r²SCAN+rVV10 run on ordered SrGa0.5Al0.5 (#194), (0001) facet finished: workfunction = 3.04 eV